Calculated properties

According to r2SCAN+U, VSbO5 [Pnma, #62] has a net magnetic moment μ of 0.00 μ_B/atom.
At the r²SCAN level, MoO3 [P6322, #182] shows a net magnetic moment μ of 0.00 μ_B/atom.
According to r2SCAN+rVV10, Mg5N3 [Cmcm] (remark: the magnetic order is undecided) has a net magnetic moment μ of 0.10 μ_B/atom.
According to r²SCAN, Pd3Hg2Se [Cmcm, #63] has a net magnetic moment μ of 0.00 μ_B/atom.
According to r²SCAN, TaMo3PdHg [P2/m] has a net magnetic moment μ of 0.00 μ_B/atom.
According to r²SCAN, D024 HfPd3 has a net magnetic moment μ of 0.00 μ_B/atom.
At the HSE06 level, CdB2O4 [Pccn, #56] shows a net magnetic moment μ of 0.00 μ_B/atom.
At the r2SCAN+rVV10 level, SnSiSeS [P21/m] shows a net magnetic moment μ of 0.00 μ_B/atom.
At the r2SCAN+U level, NdNiO3 [Pnma, #62] (remark: 4f moments left out) shows a net magnetic moment μ of 0.20 μ_B/atom.
At the r²SCAN level, Mg7Ge9O24 [R3] shows a net magnetic moment μ of 0.00 μ_B/atom.
According to HSE06, Mg4Ti3O10 [C2/c, #15] has a net magnetic moment μ of 0.00 μ_B/atom.
At the r²SCAN level, SrRh3O6 [Pnma, #62] (remark: the magnetic order is undecided) shows a net magnetic moment μ of 0.01 μ_B/atom.